DFT results

Formula	Symmetry	Case	Method	Result	measured
GaZr$_2$MoN$_5$	P1, No. 1	-	r2SCAN	signed distance to the hull of all other phases (positive above) 45 meV/atom	-
Sr$_2$As$_3$O$_9$I	P$\bar{3}$, No. 147	-	r2SCAN+rVV10	heat of formation -1.99 eV per atom	-
NiTiB$_6$N$_6$F$_6$	P312, No. 149	-	HSE06	calculated VBM–CBM gap 1.69 eV	-
CdAl$_3$Sb$_5$	I4$_1$/a, No. 88	-	r2SCAN+rVV10	magnetic moment per atom 0.00 μB/atom	-
LiYTeSe	R3m, No. 160	-	AFQMC on cohesion (against r2SCAN+rVV10)	ΔE$_{coh}$ (AFQMC − DFT) -0.02 eV per atom	-
Ca$_3$RhBi$_3$	Immm, No. 71	-	r2SCAN+rVV10	calculated density 7.06 g/cc; signed distance to the hull of all other phases (positive above) 32 meV/atom; atomisation energy per atom 3.68 eV per atom; total DOS at the Fermi energy 0.14 per eV per atom	-
epidote (Ca$_2$FeAl$_2$Si$_3$O$_{12}$(OH))	-	-	r2SCAN+U	calculated density 3.48 g/cc; signed distance to the hull of all other phases (positive above) 0 meV/atom	density 3.4 g/cm³ (epidote)
Mn4Cu2Au2N	I4/mmm	-	r2SCAN	cell volume per atom 13.6 Å3/atom	-
BNO$_4$	Pbcm, No. 57	(010) surface plane	r2SCAN+rVV10	E$_{surf}$ 0.11 J/m^2	-
Fe$_5$NiRh$_3$Ga	Amm2, No. 38	-	r2SCAN	calculated density 9.31 g/cc; signed distance to the hull of all other phases (positive above) 47 meV/atom; atomisation energy per atom 4.97 eV per atom; total DOS at the Fermi energy 0.82 per eV per atom	-
Fe$_2$Ti$_2$O$_7$	Cm, No. 8	-	HSE06	maximum magnetic moment on an individual atom 3.73 μ_B; saturation magnetization 0.00 T; min(E$_{non}$-FM) − E$_{FM}$ -217 meV per magnetic atom	-
WNi3P5	Pmn21	-	r2SCAN+rVV10	cell volume per atom 13.2 Å3/atom	-